Task: estimate the r2SCAN+rVV10 result for polar o-HfO2 co-doped on the cation sublattice with Ba (6.25%) and Mo (6.25%) (zero external stress, random alloy modelled by one Hf28Ba2Mo2O64 SQS) (remark: not checked against measurements).
Answer: ε_∞ (mean) 4.97